gas-phase abstraction Ir(Me-amd)(CO)2 + H → Ir(CH3NC(CH2)NCH3)(CO)2 + H2, Me-amd: N,N'-dimethylacetamidinate | ωB97X-D3(BJ) | reaction entropy at 298 K and 1 bar: 13.8 J/(mol K) | zero-point contribution to the reaction enthalpy: -9.1 kJ/mol
gas-phase protolysis WH2Cp2 + CH3CH(CH3)OH → WH(CH3CH(CH3)O)Cp2 + H2 | ωB97X-D3(BJ) | reaction entropy at 298 K and 1 bar: -63.5 J/(mol K) | zero-point contribution to the reaction enthalpy: -18.9 kJ/mol
exchange reaction Ta(CH3)F4(g) + Al(CH3)3(g) → Ta(CH3)2F3(g) + Al(CH3)2F(g) | ωB97X-D3(BJ) | reaction entropy at 298 K and 1 bar: 5.9 J/(mol K) | zero-point contribution to the reaction enthalpy: 1.3 kJ/mol
the gas-phase oxidative addition Rh(Me-amd)(CO) + HF → RhH(Me-amd)F(CO), Me-amd: N,N'-dimethylacetamidinate | ωB97X-D3(BJ) | reaction entropy at 298 K and 1 bar: -140.7 J/(mol K) | zero-point contribution to the reaction enthalpy: 3.4 kJ/mol